Calculated properties

amorphous InGaZnO4, Zn atom (neighbours O at 1.94, 1.96 and 2.01 Å; H at 1.62 Å; nearest metal Zn at 2.99 Å; 1.62 Å from the defect) at interstitial H (charge -1; as H on metal; nearest metals Zn at 1.6 Å, Zn at 1.8 Å, Ga at 2.6 Å, Zn at 2.7 Å and In at 3.2 Å) / HSE06 ΔSCF on r2SCAN geometries (remark: not checked against measurements; a learned potential made the glass; usually not the lowest form at this charge; without the cell's charged background, about 0.2 eV higher per unit of positive charge) / EB(Zn 2p) − ⟨EB(Zn 2p, defect-free film)⟩ -0.54 eV